Computed values

Formula  Theory  Remark  Result
the reaction Ru(CH2CHCH)* → Ru* + CH2CHCH* on Ru(0001)  rev-vdW-DF2  this method missed its lab check  forward activation barrier from the adsorbed reactant 0.24 eV
BH2N(CH3)2(a) → BHN(CH3)2(a) + H(a) on the Mo(321) facet  rev-vdW-DF2  this method missed its lab check  forward activation barrier from the adsorbed reactant 0.21 eV; transition-state energy relative to the gas-phase reactant -2.14 eV